{"formula": "MnCo3Se4", "sg": "P-43m", "xc": "revTPSS", "remark": "doubtful: the run may have ended in a false, metastable or unconverged electronic or spin state", "calculated band gap [eV]": 0.00}
{"formula": "orthorhombic BaRh2GeP", "sg": "No. 42", "xc": "HSE", "calculated band gap [eV]": 0.00}
{"formula": "monoclinic TaNb2Mo3Al2", "sg": "No. 5", "xc": "HSE", "calculated band gap [eV]": 0.00}
{"formula": "AgAlIn2", "sg": "Amm2", "xc": "HSE", "calculated band gap [eV]": 0.00}
{"formula": "cubic MgHfIrIn", "sg": "No. 216", "xc": "PBEsol+D3(BJ)-ATM", "calculated band gap [eV]": 0.84}
{"formula": "rhombohedral GeSi3", "sg": "No. 160", "case": "under biaxial strain of -1.6% in the (0001) plane", "xc": "PBE0", "calculated band gap [eV]": 1.60}
{"formula": "B19 TiPt", "sg": "Pmma", "case": "+2% biaxial strain in the (001) plane", "xc": "GGA-PBEsol", "calculated band gap [eV]": 0.00}
{"formula": "tetragonal BeAuVO4", "sg": "No. 82", "xc": "HISS+SOC", "calculated band gap [eV]": 2.65}